DFT results

Calculations on Hf$_2$PdSi$_2$ in C2/m with AM05 yield a calculated energy gap of 0.00 eV.